Calculated properties

HSE predicts that double perovskite Ba2YbNbO6 has a calculated bandgap of 4.51 eV.

r²SCAN+rVV10 predicts that KTlSiSe3 [C2/m] has a b-axis hole effective mass of 0.52 mₑ, a mh* along a of 2.1 mₑ and a hole effective mass mh* normal to the (001) plane of 3.5 mₑ.

r²SCAN predicts that intermetallic Sr2Ag2Zn3 [C2/m] has a mean Bader charge on strontium atoms of 1.37 e, a mean Bader charge on silver atoms of -0.82 e and a mean Bader charge on zinc atoms of -0.37 e.

r²SCAN + spin-orbit coupling gives B2 NaCl [Pm-3m] a hole-band spin splitting of 0.00 meV, a valence-band spin-splitting constant of 0.00 eV Å, a spin-splitting energy ΔE (CB) of 0.00 meV and a spin-splitting parameter α of the conduction band of 0.00 eV Å.

r²SCAN gives PtAu2Zn [P4mm] a zinc electric field gradient (Vzz) of -1.19 ×10²¹ V/m², a Zn-site field-gradient asymmetry parameter of 0.00, a size of the Zn NMR quadrupolar coupling CQ of 3.51 MHz and a highest pure quadrupole resonance frequency of zinc of 1.05 MHz.

r²SCAN gives UVP (uranium vanadium phosphide) [Pnma] a mean Bader atomic volume of uranium of 18.7 Å3, a mean Bader atomic volume of vanadium of 11.2 Å3 and a mean Bader atomic volume of phosphorus of 17.9 Å3.

r²SCAN+rVV10 predicts that Ba9La2S12 (barium lanthanum sulfide) [C2/m] has a shear modulus G of 24.6 GPa, a Young modulus of 62.6 GPa, a ν of 0.27, a density of 4.23 g/cm³, a bulk modulus of elasticity of 45.7 GPa and an A^U of 0.80.

r²SCAN predicts that Zr2Ni2Si (zirconium nickel silicide) [C2/c] has a nearest-neighbour Ni–Si distance of 2.31 Å and a nearest-neighbour Zr–Ni distance of 2.71 Å.